Simulation summary

[DFT (PBEsol)] La6Ag2Zn (space group P-3m1), (10-10) surface, 14.1 Å film: workfunction = 2.90 eV
[DFT (LDA)] BiLa6Se5 (space group No. 12), (010)-oriented surface, t_film = 19.5 Å: workfunction = 2.68 eV